Simulation summary

DFT (PBEsol) run on TiO2 crystallized in the anatase phase, (112) film at -1% biaxial strain, space group C2/c (remark: not checked against measurements) finished: energy cost of straining the stress-free cell = 4.8 meV per formula unit, avg. in-plane stress (tensile +, compressive −) = -2.3 GPa
DFT (PBEsol) run on rutile polymorph of TiO2, (110) film strained 25% of the way to the lattice of RuO2, space group Cmm2 (remark: not checked against measurements; its symmetry isn't settled) finished: energy cost of straining the stress-free cell = 6.5 meV per formula unit, avg. in-plane stress (tensile +, compressive −) = 1.5 GPa, in-plane epitaxial strain applied through basal lattice constant a (positive for tension) = -0.69 %, strain applied to the film plane via the c lattice parameter (tension positive) = 1.31 %